{"formula": "alpha-CsPbI3", "sg": "Pm-3m, cubic", "xc": "r²SCAN+rVV10", "remark": "without LO-TO splitting", "top optical phonon [cm⁻¹]": 85}